DFT results

Crystal & Space group & Case & Method & Remark & Result \\
\hline
(100)-oriented tetragonal BiPt$_2$Y$_2$ surface & P4/mbm & thickness t = 15.8 Å & HSE03+SOC & doubtful & density of states within about 0.2 eV of the Fermi level 0.392 states/eV per atom \\
V3GaC & Cmcm & (110) surface, 5.7 Å film & hybrid DFT (HSE06) & - & density of states within about 0.2 eV of the Fermi level 0.592 states/eV per atom \\
Ag$_2$LaZn & - & slab model of the (11$\bar{2}$0) surface, slab thickness of about 11 Å, surface indexed in the ordered cell & hybrid DFT (HSE06) & - & density of states within about 0.2 eV of the Fermi level 0.656 states/eV per atom \\
(11$\bar{2}$0)-oriented rhombohedral Cu$_2$LaNi surface & R3m & thickness t = 4.1 Å & vdW-DF3-opt1 & - & density of states within about 0.2 eV of the Fermi level 0.602 states/eV per atom \\
(100)-oriented tetragonal AlIr$_2$TiY surface & I$\bar{4}$m2 & thickness t = 6.0 Å & DFT (r2SCAN) & - & density of states within about 0.2 eV of the Fermi level 0.486 states/eV per atom \\
BaHfAu2Ga2 & P-6m2 & (11-20) surface, 6.7 Å film & DFT-PBEsol & - & density of states within about 0.2 eV of the Fermi level 0.615 states/eV per atom \\
(100)-oriented monoclinic InSeTl surface & C2/m & thickness t = 21.6 Å & DFT (r2SCAN) & - & density of states within about 0.2 eV of the Fermi level 0.102 states/eV per atom \\
monoclinic Au$_2$Ge$_2$Sr$_3$ & C2/m & - & DFT (r2SCAN) & - & density of states within about 0.2 eV of the Fermi level 0.451 states/eV per atom \\
CoMoAs2 & P63/mmc & (10-10) surface, 5.9 Å film & DFT (r2SCAN) & - & density of states within about 0.2 eV of the Fermi level 0.737 states/eV per atom \\
monoclinic MoS$_3$SeV & Pm & two-dimensional structure, 1L & r²SCAN+D3(BJ)-ATM & - & density of states within about 0.2 eV of the Fermi level 0.555 states/eV per atom \\
tetragonal GeLaPRu$_2$ & I4mm & - & hybrid DFT (HSE06) & - & density of states within about 0.2 eV of the Fermi level 0.346 states/eV per atom \\
(100)-oriented monoclinic AuPd$_5$ surface & C2/m & thickness t = 4.5 Å & DFT (r2SCAN) & - & density of states within about 0.2 eV of the Fermi level 1.986 states/eV per atom \\
(100)-oriented monoclinic MoV$_6$ surface & C2/m & thickness t = 17.8 Å & DFT-PBEsol & - & density of states within about 0.2 eV of the Fermi level 1.444 states/eV per atom \\
Pd$_2$SnTi & - & slab model of the (110) surface, ≈9-Å-thick layer & rev-vdW-DF2 & - & density of states within about 0.2 eV of the Fermi level 0.923 states/eV per atom \\
tetragonal FeTa$_2$V & P4/mmm & - & PBEsol+SOC & - & density of states within about 0.2 eV of the Fermi level 0.687 states/eV per atom; largest spin moment on one atom 0.471 μB; largest orbital moment on one atom, in size 0.018 μB \\
(100)-oriented B19 MoRh surface & - & thickness t = 6.6 Å & DFT (r2SCAN) & - & density of states within about 0.2 eV of the Fermi level 1.070 states/eV per atom \\